Simulation summary

With HSE06+D3, we obtain for C24H15F6O8BiS8 in P-1, No. 2 a calculated smallest direct gap of 0.891 eV.
Calculations on intermetallic BaAgSn6 in P4/mmm, No. 123 with PET-OMAD-S (machine-learned potential) yield a volume of 29.3 Å³/atom.